Simulation summary

Task: estimate the r2SCAN result for CdZn4S5 (#160).
Answer: volume 20.6 Å3/atom